DFT-PBEsol predicts that La₈Au₂Ag in C2/m, #12 has a formation energy from the elements of -0.3 eV atom⁻¹. DFT-HSE06 predicts that TiPd₆Ge₆ in P6/mmm, #191 (remark: doubtful: it includes the strain energy of another functional's geometry) has a formation energy from the elements of -0.4 eV atom⁻¹.